{"formula": "reaction Hacac* → acac* + H* on Ru/Si-terminated CsCl-type RuSi(110)", "case": "Hacac: acetylacetone (enol), acac: acetylacetonate", "xc": "harmonic transition-state theory on optB88-vdW//rev-vdW-DF2", "remark": "the same calculation in rev-vdW-DF2 missed its lab check on barriers", "log₁₀ of the forward rate constant kf (s⁻¹) at 200 °C": 9.6, "log₁₀ of the forward rate constant kf (s⁻¹) at 300 °C": 10.5, "log₁₀ of the forward rate constant kf (s⁻¹) at 400 °C": 11.2, "log10 of the reverse rate constant in s⁻¹ at 300 °C, per site at unit coverages": 7.4, "log10 γ at 300 °C, γ = reaction probability per gas-surface collision": -1.1}
{"formula": "θ-copper dialuminide", "case": "crystal structure from r2SCAN", "xc": "LAK + Boltzmann transport with a constant mean free path", "remark": "the same calculation in r2SCAN missed its lab check", "Hall carrier density at 295 K from the absolute value of the average Hall coefficient [×10²² cm⁻³]": 9.22, "μ_Hall/ℓ (T = 295 K, MFP ℓ in nm) [cm2/V·s]": 0.848}
{"formula": "a 3-layer stack of WSe2 in AbA BcB CaC stacking", "case": "sites lettered from the bottom, anions in capitals, doped by two symmetric gates, carriers at 300 K, atoms held fixed", "xc": "rev-vdW-DF2 with spin-orbit coupling", "remark": "not checked against measurements", "fraction of the added charge held by layer 1 from the bottom with the stack doped to 0.3×10¹³ holes per cm²": 0.08, "fraction of the added charge held by layer 2 from the bottom with the stack doped to 0.3×10¹³ holes per cm²": 0.28, "fraction of the added charge held by layer 3 from the bottom with the stack doped to 0.3×10¹³ holes per cm²": 0.64, "carrier density in layer 1 from the bottom normalized to the total of 0.3×10¹³ electrons/cm²": 0.39, "carrier density in layer 2 from the bottom normalized to the total of 0.3×10¹³ electrons/cm²": 0.44, "carrier density in layer 3 from the bottom normalized to the total of 0.3×10¹³ electrons/cm²": 0.16}
{"formula": "amorphous mixed oxide of indium, gallium and zinc in the atomic proportions 4:1:1", "case": "In atom (neighbours O at 2.06, 2.14, 2.14, 2.25 and 2.27 Å; H at 1.95 Å; nearest metal In at 3.20 Å; 1.95 Å from the defect) at an O vacancy holding two H (charge 0; as two H on metals; the missing O was bonded to 3 In and 1 Zn; nearest metals In at 2.1 Å, In at 2.1 Å, In at 2.1 Å, In at 3.3 Å and In at 3.8 Å)", "xc": "HSE06 ΔSCF on r2SCAN geometries", "remark": "not checked against measurements; a learned potential made the glass; includes a lasting rearrangement of the glass", "In 3d XPS binding energy shift vs. the mean over In atoms in the defect-free film [eV]": -0.58}
{"formula": "gas-phase reaction SiF3(NC4H8) → SiF3 + NC4H8", "case": "NC4H8: pyrrolidino", "xc": "a collision-limit estimate on ωB97M-V//PBE0-D3(BJ)", "remark": "not checked against measurements", "log10 of the upper limit to the high-pressure-limit rate constant (s⁻¹) at 200 °C": -29.5, "log10 of the upper limit to the high-pressure-limit rate constant (s⁻¹) at 300 °C": -21.0, "log10 of the upper limit to the high-pressure-limit rate constant (s⁻¹) at 400 °C": -15.0}
{"formula": "Al(OiPr)3 adsorbed on hydroxylated α-Al2O3(0001), with 15.3 bridging OH per nm²", "case": "molecular adsorption, coverage 0.73 nm⁻²", "xc": "ωB97M-V//r2SCAN+rVV10", "remark": "not checked against measurements; counts from the monomer, though the vapour can be largely dimers", "adsorption energy E_ads (negative = exothermic) [eV]": -3.06}
{"formula": "Cu(111) (one adatom)", "case": "added Cu atom (originally bonded to 3 Cu) carrying 2 Me2amd (Me2amd = N,N'-dimethylacetamidinate), 1.37 nm² slab cell", "xc": "r2SCAN+rVV10", "Bader charge of the Cu atom [e]": 0.54, "total Bader charge of the ligands [e]": -1.04, "displacement of the Cu atom away from the surface [angstrom]": 0.10, "d_min(Cu–surface) [angstrom]": 2.39, "number of unbroken bonds between the Cu atom and the surface": 4}
{"formula": "(CH₃)₃CN adlayer on Si-terminated NbSi₂(101̄2)", "case": "slab cell with a surface area of 1.53 nm²", "xc": "rev-vdW-DF2", "remark": "not checked against measurements; the surface itself rearranges; may be far too high, as forms that rebuild the surface were set aside", "integral formation energy per adsorbate at 4.6 nm⁻² coverage, vs. CH₄(g), NH₃(g) and H₂(g) [eV]": 2.80}